Simulation summary

r2SCAN+rVV10 gives Ra2CdBi2 (Ibam) an E_form of -0.86 eV per atom. r2SCAN+rVV10 predicts that NaPd2AlO6 (C2/m) has a magnetization M of 0.00 μB per atom.